Simulation summary

compound & space group & system & method & remark & result \\
\hline
the reaction AlF* + H* → Al* + HF* on Al-terminated Ni2Al3(10-11) & - & - & RPBE//rev-vdW-DF2 & a lower path, on which other bonds change too, may exist & E$_{TS}$ − E$_{IS}$, with the reactants adsorbed separately as the initial state 2.79 eV \\
amorphous In-Ga-Zn oxide (In:Ga:Zn = 1:1:2) & - & O atom (bonded to 2 In and 1 Ga; 3.67 Å from the defect) at interstitial H (charge -1; as a hydroxyl; nearest metals Zn at 2.5 Å, Zn at 2.5 Å, Zn at 2.7 Å, Ga at 2.8 Å and In at 3.1 Å) & DFT (r2SCAN) & not checked against measurements; a learned potential made the glass; it may ionize in a larger cell; metals trap two of the electrons, and in HSE06 such forms are almost never as stable as charge +1; includes a lasting rearrangement of the glass; without the cell's charged background, about 0.2 eV higher per unit of positive charge; with the core hole its sign may differ & initial-state O 1s core-level binding energy shift relative to the O average in the defect-free film 0.02 eV; ΔE$_B$(O 1s, initial state) with respect to the same site in the defect-free cell 0.01 eV \\
clausthalite (PbSe) & - & interstitial Cr & r2SCAN+rVV10 with HSE06 band edges & a lower state may be missing; spin-orbit coupling matters here, and is left out; less sure for a partly filled d or f shell; a charge may not be stable; this method missed its lab check & transition level ε(+2/+1) measured from the VBM 0.19 eV; transition level ε(+2/+1) measured down from the CBM 0.53 eV \\
atomic H adsorbate on Si-terminated NbSi$_2$(10$\bar{1}$2) with a preadsorbed Si density of 13.7 per nm² & - & lateral cell area: 1.53 nm² & r2SCAN+rVV10//rev-vdW-DF2 & the same calculation in rev-vdW-DF2 missed its lab check on clean surfaces; the layer has a lower arrangement that the search missed & formation energy relative to H$_2$(g) -0.55 eV; ΔE$_{ads}$ relative to the clean surface (positive = weaker adsorption) -0.01 eV \\
Ga_Si defect near the interface of Si$_3$N$_4$ with the polar faces of GaN & - & 5.0 Å into the amorphous Si3N4 from interface 2, the N face, (000-1), of GaN against Si3N4, at a site bonded to 4 N & HISS & one site in one model; the same calculation in HSE06 missed its lab check & ε(0/-1) − E$_{VBM}$, GaN 2.51 eV \\
F-covered Au(111) at a coverage of 27.5 F atoms/nm², starting from the clean surface & - & removal of one surface atom as AuF(g), A = 0.87 nm² per surface cell & RPBE//r2SCAN+rVV10 & not checked against measurements; a rebuilt layer, which a real surface needn't reach; an upper bound & ΔE$_{removal}$ at the most favorable site found, with any ligands drawn from the surface 1.97 eV \\
CH$_4$* → CH$_3$* + H* on Al/Co-terminated CoAl(110) with 7.7 CH$_3$/nm² preadsorbed & - & lateral cell area: 0.91 nm² & harmonic transition-state theory on r2SCAN+rVV10//rev-vdW-DF2 & the same calculation in rev-vdW-DF2 missed its lab check on clean surfaces' barriers; the energy of spin polarization is rev-vdW-DF2's; the program warned about an electronic state; the barrier may be too high, as the path starts above the reactants' lowest state; the slab's lower magnetic state isn't used & 300 °C reverse rate constant per site at unit coverages, log10(k/s⁻¹) 8.0 \\
intermediate in the aqueous oxidation of the Si-H bond of Si(OSiH3)(SiH3)2-H (a cluster model of silicon's native oxide) by peracetic acid with HF & - & 3 further explicit waters, etchant at 1 mol/L, its parts already together, multistep oxidation; at this point: adduct & ωB97M-V/SMD//B3LYP-D4 & - & Wiberg bond index of the Si–H bond to the leaving group 0.74; q$_{IAO}$(central Si) 0.73 e; leaving-hydrogen IAO charge -0.26 e \\
HfSiO4 & I41/amd & Ni on Si's site & hybrid DFT (HSE06) & this method missed its lab check on levels & zero-phonon line for electron capture in charge state -1 3.66 eV; lattice relaxation energy for electron capture by the -1 charge state 1.00 eV; mean phonon energy E$_{ph}$ for capture of an electron by the -1 charge state 86 meV; lower bound to the Huang-Rhys S factor for electron capture at a centre in charge state -1 11.6; classical nonradiative multiphonon (NMP) barrier for electron capture in charge state -1 1.76 eV; emission peak energy for radiative electron capture in charge state -1 2.66 eV \\
hydroxylated monoclinic HfO2(001), with 7.6 bridging OH per nm², then modified (OH replaced by F: 5.7 per nm²) & - & recoil ejection of Hf from the surface, kick along the outward normal to the Hf atom, which has 4 Hf-O and 2 Hf-F bonds to the surface and lies 1.16 Å below the highest atom, 1.06 nm² cell at 0 K, one trajectory after a recoil of 21.52 eV, the departing fragment being the kicked atoms with any ligands that hung on them, less any that have broken away & r2SCAN molecular dynamics & may be off, as the trajectory didn't conserve energy well & inward force on the departing fragment at 11.8 fs 6.92 eV/Å; inward force on the departing fragment at 22.3 fs 5.93 eV/Å; inward force on the departing fragment at 35.8 fs 5.68 eV/Å; inward force on the departing fragment at 49.3 fs 4.55 eV/Å; inward force on the departing fragment at 65.8 fs 7.17 eV/Å; inward force on the departing fragment at 85.3 fs 4.63 eV/Å \\
wurtzite AlN & P6$_3$mc & Al-site Be, charge 0, spin 1/2, about C3v symmetry, nucleus: Be with 3 N at 1.72 Å, part of the defect, 2.57 Å from the atom with the most spin & DD-PBE0 on HSE06 geometries & - & A$_{iso}$(⁹Be) 1.26 MHz; axial hyperfine constant (A∥ − a$_{iso}$)/2 of the ⁹Be nucleus -0.58 MHz; ⁹Be nuclear quadrupolar coupling constant C$_Q$ 2.00 MHz; atomic spin population (Voronoi partitioning) 0.007 electrons \\
amorphous In-Ga-Zn-O (In:Ga:Zn = 1:4:1) & - & Ga atom (bonded to 4 O; 3.91 Å from the defect) at an O vacancy holding two H (charge +2; as one H on metal and a hydroxyl; the missing O was bonded to 2 Ga and 1 Zn; nearest metals Ga at 1.9 Å, Ga at 2.2 Å, Zn at 2.6 Å, Ga at 3.0 Å and Ga at 3.6 Å) & DFT (r2SCAN) & such values missed their lab check; a learned potential made the glass & nuclear quadrupole coupling constant C_Q of ⁷¹Ga 16.8 MHz; quadrupole asymmetry parameter η 0.63 \\
V_O defect in the interface region of a-La$_2$O$_3$ on a-SiO$_2$ & - & 5.9 Å into the amorphous SiO2 from interface 1, total charge 0, reaction: Si-Si + H2 → Si-H + H-Si & HISS & one path at one site in one model; not checked against measurements & ΔE$_{IS}$ vs. neutral site + H$_2$(g) -0.02 eV; energy of the transition state with respect to the neutral site plus free H$_2$ 2.09 eV; relative energy of the final state (zero: separated neutral site and H$_2$ gas molecule) -0.73 eV \\
PSG with a cation fraction P/(P + Si) of 1/9 (model Si$_{32}$P$_4$O$_{74}$) & - & reaction P-O + H2S → P-SH + H-O of one molecule with one P-O bond, attack on P in one PO4 unit, breaking a representative 1.55 Å bond to the O that bridges 1 P and 1 Si at 152° & PBE0-D3(BJ) on r2SCAN+rVV10 geometries & not checked against measurements; the glass is a bond-switching model & insertion energy of the intact molecule from the gas phase to a site beside the bond in the empty glass -0.02 eV \\
an O vacancy near the interface of SiO2 on Si3N4 (model 2) & - & 2.2 Å into the amorphous SiO2 from interface 1, at a site bonded to 2 Si & TASK & one site in one model; the same calculation in HSE06 missed its lab check & U_eff = E(q+1) + E(q−1) − 2E(q) at q = +1 -0.38 eV; U_eff = E(q+1) + E(q−1) − 2E(q) at q = 0 4.67 eV \\
reaction Al(acac)I2* → AlI2* + acac* on Al/Cu-terminated θ-CuAl2(101) & - & acac: acetylacetonate & optB88-vdW//rev-vdW-DF2 & the same calculation in rev-vdW-DF2 missed its lab check; the path may rise further; only an estimate, as no saddle converged & forward barrier E$_a$,fwd, referenced to the adsorbed reactant 0.21 eV; saddle-point energy with respect to the gaseous reactant -1.09 eV \\